First-principles data

Formula	Symmetry	System	Method	Remark	Result
clean Ru(0001)	-	C atom (bonded to 3 H and Si; C-Si 1.86 Å; one of 2 alike) of intact adsorbed SiHMe3, adsorbed at a surface density of 0.99 × 10¹⁴ per cm²	RPBE ΔSCF on r2SCAN+rVV10 geometries	not checked against measurements; at best metastable, as a reacted form is lower	core-level C 1s binding-energy shift (relative to C bonded to 3 H and Si in gaseous SiHMe3, after adding the adsorbate-free surface's work function) -1.04 eV
the gas-phase dissociative electron attachment e⁻ + SiH3(Me-amd) → SiH2(Me-amd) + H⁻	-	Me-amd: N,N'-dimethylacetamidinato	r2SCAN-D4//ωB97X-D3(BJ)	not checked against measurements	thermochemical threshold energy at 0 K 2.99 eV
gaseous Ti(NMe2)3(NC4H8)	-	NC4H8: pyrrolidino	PBE0-D3(BJ)	-	Ti-N distance (centre to ligand) 1.902 Å; intrinsic atomic orbital charge on the central Ti 1.33 e; Bader charge on the central Ti 2.12 e
gaseous ZrOF⁻	-	singlet, anion of: fluorooxozirconium	B2GP-PLYP-D3(BJ)//ωB97X-D3(BJ)	-	electronic energy of the triplet relative to the singlet 0.55 eV
formation of [NiCl4(H2O)2]²⁻ from [NiCl3(H2O)3]⁻ and Cl⁻ with loss of H2O in aqueous solution	-	-	PBE0-D3(BJ)/SMD//B3LYP-D4 with no outer waters	the same calculation in ωB97M-V/SMD missed its lab check; the method's mean absolute error on like measurements is 8.8 log units; a species may have a lower form	log10 of the binding constant at 25 °C -0.6
AlIr	Pm-3m	Al_Ir-V_Ir pair	r2SCAN	this method missed its lab check on diffusion in compounds	migration barrier 3.94 eV; migration barrier counted from the lowest metastable state on its path 3.16 eV
amorphous indium gallium zinc oxide with an atomic ratio of In:Ga:Zn = 3:1:1	-	O atom (bonded to 3 In and 1 Ga; 2.54 Å from the defect) at an O vacancy holding one H (charge +1; as H on metal; the missing O was bonded to 3 In and 1 Ga; nearest metals Ga at 2.0 Å, In at 2.3 Å, In at 2.4 Å, In at 2.5 Å and In at 2.9 Å)	HSE06 on r2SCAN geometries	such values missed their lab check; a learned potential made the glass	quadrupole coupling C_Q of ¹⁷O -1.88 MHz
t-PbTiO3(001) (space group P4mm) between Ni-terminated NiAl(001) electrodes in short circuit	-	tFE = 17 cation layers, TiO2-terminated, NiAl (CsCl type) strained to the FE lattice, sharp interfaces, single domain, layer index starting at the interface at the tail of P	r2SCAN+rVV10	not checked against measurements	out-of-plane polar cation-anion offset in cation plane 7 0.26 Å; out-of-plane polar cation-anion offset in cation plane 8 0.34 Å; out-of-plane polar cation-anion offset in cation plane 9 0.26 Å; out-of-plane polar cation-anion offset in cation plane 10 0.34 Å; out-of-plane polar cation-anion offset in cation plane 11 0.26 Å; out-of-plane polar cation-anion offset in cation plane 12 0.33 Å
amorphous indium gallium zinc oxide with an atomic ratio of In:Ga:Zn = 10:1:1	-	O atom (bonded to 4 In; 3.02 Å from the defect) at an O vacancy holding one H (charge -1; as H on metal; the missing O was bonded to 3 In; nearest metals In at 2.1 Å, In at 2.2 Å, In at 2.3 Å, In at 2.6 Å and In at 3.6 Å)	LAK on r2SCAN geometries	such values missed their lab check; a learned potential made the glass; it may ionize in a larger cell; metals trap two of the electrons, and in HSE06 such forms are almost never as stable as charge +1	quadrupole coupling C_Q of ¹⁷O 1.84 MHz
Ag at a Σ = 7 (321)[-111] symmetric tilt boundary in BCC Mo	-	solute swapped for a Mo atom 1.8 Å from the plane of the boundary, one per 0.93 nm² of boundary area	r2SCAN	this method missed its lab check	segregation energy from a substitutional site in bulk Mo (negative if bound) -0.56 eV
hexagonal La2O3	P-3m1	N on O's site next to a vacancy of La, charge +1, spin 1/2, on the O site with 4 La at a mean 2.39 Å, about C1 symmetry, nucleus: O with 1 N at 1.36 Å and 3 La at 2.59 to 2.67 Å, 1.36 Å from the atom with the most spin	HSE06	-	isotropic ¹⁷O hyperfine coupling a -18.2 MHz; axial ¹⁷O hyperfine coupling b (A∥ = a + 2b) -29.2 MHz; quadrupole coupling eQVzz/h of ¹⁷O -11.5 MHz; field-gradient asymmetry η 0.34; net spin on the atom (in its Voronoi cell) 0.163 electrons; net s spin on the atom (in its PAW sphere) 0.003 electrons
bare TiN(100)	-	reaction Mo(MeCp)(CO)2(NO) → O* + C8H7MoNO2* (Mo(MeCp)(CO)2(NO) = dicarbonyl(methylcyclopentadienyl)(nitrosyl)molybdenum) at a full inhibitor layer of acetic acid (bound by AcOH → C2H3O2* + ½ H2; 5.6 per nm²), less one molecule per cell,, 1.78 nm² cell	rev-vdW-DF2//r2SCAN+rVV10	not checked against measurements; its electronic state is in doubt	activation barrier (from the adsorbed state) 0.63 eV; reaction energy (from the separated reactants to the adsorbed products) -1.95 eV
amorphous Si3N4 with 4.3 NH2 and 4.3 NH per nm²	-	reaction [C5H7O2]* + Ru(dmbd)(CO)3 → [C5H7O2]Ru(dmbd)(CO)2* + CO (Ru(dmbd)(CO)3 = tricarbonyl(2,3-dimethylbutadiene)ruthenium) at a full inhibitor layer of acetylacetone (enol) (bound by Hacac + NH2* → C5H7O2* + NH3; 3.4 per nm²), 1.16 nm² cell	rev-vdW-DF2//r2SCAN+rVV10	not checked against measurements; an unconfirmed saddle; its edge-sharing tetrahedra may be unusually reactive; one patch of a glass that a learned potential made; the slab has a lower form	transition-state energy (relative to the separated reactants) 1.06 eV; activation barrier (from the adsorbed state) 1.58 eV
amorphous InZnO_x (In/Zn = 1/3)	-	Zn atom (bonded to 4 O; 3.69 Å from the defect) at an O vacancy holding one H (charge +1; as H on metal; the missing O was bonded to 1 In and 3 Zn; nearest metals In at 1.9 Å, Zn at 2.0 Å, Zn at 2.0 Å, Zn at 2.3 Å and Zn at 3.4 Å)	r2SCAN	not checked against measurements; a learned potential made the glass; includes a lasting rearrangement of the glass; without the cell's charged background, about 0.2 eV higher per unit of positive charge; with the core hole its sign may differ	initial-state Zn 1s binding-energy shift (relative to its element's mean in the defect-free film) 0.22 eV; initial-state Zn 1s binding-energy shift (relative to the same atom without the defect) -0.32 eV
Si	-	Zr(Si) defect	r2SCAN with HSE06 band edges	a charge may not be stable	highest stable charge 2 e
dried a-SiO2 slab with a free OH coverage of 1.4 nm⁻² and strained Si exposed at the surface	-	Al atom (in AlCl2; bonded to 2 Cl, and to 2 O of the surface) of reacted AlCl3 (split into AlCl2 (on O) and Cl (on Si)), adsorbed at a surface density of 0.69 × 10¹⁴ per cm²	PBEsol ΔSCF on r2SCAN+rVV10 geometries	not checked against measurements; one small patch, and a learned potential made the glass; the surface is metastable, as it has a lower form; other products may be lower	core-level Al 2p3/2 binding-energy shift (relative to Al bonded to 3 Cl in gaseous AlCl3) -1.83 eV